Computed values

Formula, System, Method, Remark, Result
wurtzite Ga0.75Sc0.25N with Lu on 4.17% of the cation sites, "stress-free, one quasi-random Ga34Sc12Lu2N48 cell, lowest unconstrained path found for polarization reversal in 48 formula units", HSE06 on r2SCAN+rVV10 geometries, not checked against measurements, polarization reversal barrier 80.4 meV per formula unit
polar orthorhombic ZrO₂ (space group 29) with cation-site Mg at 3.12% and compensating O vacancies on 1.56% of the O sublattice, "(001) film, εxx = εyy = -1%, single SQS cell (Zr₃₁MgO₆₃), lowest unconstrained switching pathway found, 32 f.u. switched", PBEsol, not checked against measurements; the path passes a structure below both polar states, polarization reversal barrier 28.2 meV per formula unit
wurtzite AlN doped with 25% Er on the cation sites, "no applied stress, one quasirandom Al₃₆Er₁₂N₄₈ supercell, single-domain homogeneous reversal by way of the h-BN-type structure", LDA, not checked against measurements, "polarization reversal barrier 182.4 meV per formula unit; relative energy of the reversed state (initial state = 0, dopants not redistributed) 8.9 meV per formula unit; Ps = ΔP/2 along the c axis 114.2 μC cm⁻²"
wurtzite Zn₀.₆₇Mg₀.₃₃O with yttrium substituted on 4.17% of cation sites and a compensating cation-vacancy concentration of 2.08% of cation sites, "no applied stress, one quasirandom Zn₂₉Mg₁₆Y₂O₄₈ supercell, single-domain homogeneous reversal by way of the h-BN-type structure", HSE06 on r2SCAN+rVV10 geometries, not checked against measurements, polarization reversal barrier 43.8 meV per formula unit
wurtzite GaN with Mg on 4.17% of the cation sites and Zr on 4.17% of the cation sites, "stress-free, one quasi-random Ga44Mg2Zr2N48 cell, lowest unconstrained path found for polarization reversal in 48 formula units", HSE06 on r2SCAN+rVV10 geometries, not checked against measurements, polarization reversal barrier 104.4 meV per formula unit
polar orthorhombic Hf₀.₅Zr₀.₅O₂ (space group 29) with cation-site Sb at 6.25% and compensating O vacancies on 1.56% of the O sublattice, "zero stress, single Hf₁₅Zr₁₅Sb₂O₆₃ SQS cell, homogeneous polarization switching with polar and spacer layers interchanged", PBEsol, not checked against measurements; another path to the same state is lower, polarization reversal barrier 93.4 meV per formula unit
polar orthorhombic (Pca21) ZrO2 with Ca on 3.12% of the cation sites and compensating vacancies on 1.56% of the O sites, "(001) film at 0% biaxial strain, one quasi-random Zr31CaO63 cell, lowest unconstrained path found for polarization reversal in 32 formula units", r2SCAN, not checked against measurements, polarization reversal barrier 28.3 meV per formula unit
polar orthorhombic (Pca21) HfO2 with Ba on 3.12% of the cation sites and compensating vacancies on 1.56% of the O sites, "(001) film at +2% biaxial strain, one quasi-random Hf31BaO63 cell, uniform polarization reversal with the polar and spacer layers swapping roles", r2SCAN+rVV10, not checked against measurements, "polarization reversal barrier 25.0 meV per formula unit; relative energy of the reversed state (initial state = 0, dopants not redistributed) 19.3 meV per formula unit; Ps = ΔP/2 along the c axis 41.7 μC cm⁻²"